Calculated properties

formula & case & theory & remark & net areal density of Mo atoms added per cycle at 400 °C [atoms/nm²] & net areal density of Si atoms added per cycle at 400 °C [atoms/nm²] \\
\hline
thermal ALD of MoSi$_{2}$ by sequential Mo(PF$_{3}$)$_{6}$ and then SiH$_{3}$Cl exposures on Mo/Si-terminated tetragonal-phase MoSi$_{2}$(110) & doses: 10 Pa for 2 s then 100 Pa for 10 s, with 5 s purges & a mean-field microkinetic model on r²SCAN+rVV10//rev-vdW-DF2 (worse than guessing on published processes) & this model missed its lab check; no growth of MoSi2; that may be false, as this functional puts deposition too far uphill & 0.00 & 0.00 \\